First-principles data

Task: estimate the PBEsol ΔSCF on r²SCAN+rVV10 geometries result for a surface Ru atom (bonded to 9 Ru, and to C of the adsorbate; level with the adsorbate-free surface's top heavy atom) beside reacted Ru(EtCp)2 (rearranged) on clean Ru(0001) surface (0.99 nm⁻² coverage) (remark: its lab check passed, but had no case like this; other products may be lower).
Answer: Ru 3d5/2 BE (vs. EF, one-point calibration to experiment) 279.75 eV and Ru 3d5/2 CLS relative to the substrate component -0.24 eV